DFT results

Task: estimate the DFT (r2SCAN) result for β-boric oxide (Cmc21).
Answer: density ρ 3.10 g cm⁻³, energy relative to the most stable decomposition products 11 meV per atom and cohesive energy (E_coh) 6.71 eV/atom
Experiment gives it a density of 3.11 g/cm³ (B2O3-II). Experiment gives B2O3 (phase not stated) a cohesive energy of 6.467 eV per atom (heats of formation).

Task: estimate the r2SCAN+rVV10 result for AcYSeS2 (Cmc21).
Answer: density ρ 5.76 g cm⁻³, energy relative to the most stable decomposition products -10 meV per atom and cohesive energy (E_coh) 5.87 eV/atom

Task: estimate the r2SCAN+D4 result for silicon(II) chloride (R-3).
Answer: density ρ 1.90 g cm⁻³ and energy relative to the most stable decomposition products 92 meV per atom

Task: estimate the r2SCAN+rVV10 result for YLuLi2Te4 (P-3m1).
Answer: density ρ 5.90 g cm⁻³, energy relative to the most stable decomposition products 1 meV per atom and cohesive energy (E_coh) 4.27 eV/atom

Task: estimate the DFT (r2SCAN) result for PaCu3S4 (P-43m).
Answer: density ρ 4.87 g cm⁻³, energy relative to the most stable decomposition products 388 meV per atom and cohesive energy (E_coh) 4.28 eV/atom

Q: What does r2SCAN+rVV10 give for ZnTmCsTe3 (Cmcm)?
A: The density ρ is 5.95 g cm⁻³ and the energy relative to the most stable decomposition products is -26 meV per atom.
Measurements on it find a density of 5.955 g/cm³ (orthorhombic, 153 K, calculated from X-ray cell).

Task: estimate the DFT (r2SCAN) result for Mn4Si (R-3m).
Answer: density ρ 6.12 g cm⁻³, cohesive energy (E_coh) 3.52 eV/atom and total density of states (TDOS) at E_F 0.679 per eV per atom

Task: estimate the DFT (PBE) result for TbTaON2 (Pnma).
Answer: density ρ 10.17 g cm⁻³ and energy relative to the most stable decomposition products 36 meV per atom

Q: What does DFT (r2SCAN) give for h-yttrium manganate (P63cm)?
A: The density ρ is 5.16 g cm⁻³ and the cohesive energy (E_coh) is 6.21 eV/atom.
Experiment gives it a density of 5.14 g/cm³ (hexagonal, single crystal).

Task: estimate the DFT (r2SCAN) result for SnLuRb (P4/nmm).
Answer: density ρ 5.31 g cm⁻³, energy relative to the most stable decomposition products 31 meV per atom and cohesive energy (E_coh) 3.24 eV/atom

Q: What does r2SCAN+D4 give for alumina trihydrate (P1)?
A: The density ρ is 2.51 g cm⁻³ and the energy relative to the most stable decomposition products is 14 meV per atom.
When it is measured, the density is 2.42 g/cm³ (nordstrandite).

Task: estimate the r2SCAN+U result for PdMnF4 (I41md).
Answer: density ρ 4.83 g cm⁻³ and energy relative to the most stable decomposition products 18 meV per atom